Compound  Case  Theory  Remark  Quadrupole coupling C_Q of ¹⁷O [MHz]
amorphous InGaZnO₄ generated with a cooling rate of 270 K/ps  O atom (bonded to 1 In and 3 Zn; 3.84 Å from the defect) at an O vacancy (charge +2; the missing O was bonded to 1 In, 1 Ga and 1 Zn; nearest metals In at 1.9 Å, Zn at 2.0 Å, Ga at 2.5 Å, Ga at 3.1 Å and Ga at 3.3 Å)  LAK on r2SCAN geometries  such values missed their lab check; a learned potential made the glass  2.10